Calculated properties

compound, symmetry, functional, remark, mean S-site bond distance (CN = 2) [angstrom]
KFeS2, C2/c, PBEsol, -, 2.171
SiGeS4, P21, PBE, -, 2.209
NaGaS2, "I4/mcm, No. 140", PBEsol, doubtful, 2.318
TaNS, C2/m, r2SCAN, -, 2.531